First-principles data

strontium palladium silicide (SrPd2Si2) in I4/mmm, no. 139, (112)-oriented surface / r2SCAN meta-GGA / E_vac − EF 3.67 eV
La-Ga compound La3Ga in Pm-3m, no. 221, (311)-oriented surface / r2SCAN meta-GGA / E_vac − EF 2.81 eV
magnesium palladium telluride (Mg2Pd5Te) in Pbam, no. 55, (010)-oriented surface / r2SCAN meta-GGA / E_vac − EF 4.46 eV
Fe6CoAl in P4/mmm, (112) surface / r2SCAN meta-GGA / E_vac − EF 4.82 eV